Calculated properties

The (010) surface of WMo (space group Cmmm) (4.4 Å film) was studied in EAM (force field), where its surface energy equals 2.36 J/m².